First-principles data

Within HSE06 on r2SCAN geometries, an In atom (neighbours O at 2.09, 2.16, 2.21, 2.24 and 2.25 Å; H at 1.97 Å; nearest metal In at 3.19 Å; 1.97 Å from the defect) at an O vacancy holding one H (charge 0; as H on metal; the missing O was bonded to 2 In and 1 Ga; nearest metals In at 2.0 Å, Zn at 2.2 Å, Zn at 2.6 Å, Zn at 2.7 Å and Ga at 2.9 Å) in amorphous InGaZnO4 (cooled at 270 K/ps) (remark: not checked against measurements; a learned potential made the glass; it may ionize in a larger cell; this method's Ga and In couplings were 30 to 70% too small in two measured radicals; the isotropic part lacks core polarization) is found to have an isotropic ¹¹⁵In HFCC of 30.6 MHz, a smallest-magnitude principal value of the ¹¹⁵In hyperfine tensor of 25.0 MHz, an intermediate-magnitude principal value of the ¹¹⁵In hyperfine tensor of 25.9 MHz and a ¹¹⁵In HFCC (largest-magnitude principal component) of 41.0 MHz.